First-principles data

According to r²SCAN with HSE06 band edges, RhSi on a Si(001) substrate (remark: this method failed its lab check) has a barrier height Φ_Bn of 0.66 eV and a barrier height Φ_Bp of 0.46 eV. In experiments on RhSi on Si, the Schottky barrier for electrons is 0.74 eV (n-type Si) and the Schottky barrier for holes is 0.34 eV (p-type).
At the DFT (r2SCAN) level, the largely disordered PtTi–a-Al₂O₃ interface, with 7 interfacial O atoms per nm² (remark: a learned potential made the glass) shows a workfunction of the detached gate metal of 4.542 eV.